Calculated properties

Calculations on a Li substitutional on Ga neighboring a H interstitial in β-gallium oxide (C2/m, no. 12) (charge +1, spin 1, on the Ga site with 4 O at a mean 1.84 Å, about Cs symmetry, nucleus: O with 3 Ga at 1.85 to 2.01 Å, 2.44 Å from the atom with the most spin, mean of 2 alike) with DD-PBE0 on HSE06 geometries yield an a_iso(¹⁷O) of -20.6 MHz, a ¹⁷O dipolar hyperfine coupling T (A∥ = a_iso + 2T) of -13.5 MHz, an eQV_zz/h at the ¹⁷O nucleus of 2.93 MHz and an atomic spin population (Voronoi partitioning) of 0.153 electrons. Calculations on a S substitutional on O neighboring a H interstitial in low quartz (silica) (lowest-energy structure taken separately for each charge) with HSE (remark: not checked against measurements) yield a formation energy change ΔE_form at the VBM for defect charge -1 and a -1.5% hydrostatic change in cell volume of 109 meV, a formation energy change ΔE_form at the VBM for defect charge -1 and a +1.5% hydrostatic change in cell volume of -102 meV, a change in defect formation energy at -2% biaxial strain in the (001) plane for charge state -1, with the Fermi level at the VBM of 282 meV, a change in defect formation energy at +2% biaxial strain in the (001) plane for charge state -1, with the Fermi level at the VBM of -250 meV, a strain-induced shift in formation energy for the lowest-energy defect orientation, uniaxial stress along [100], -1% strain, q = -1, EF = E_VBM of 38 meV and a strain-induced shift in formation energy for the lowest-energy defect orientation, uniaxial stress along [100], +1% strain, q = -1, EF = E_VBM of -95 meV.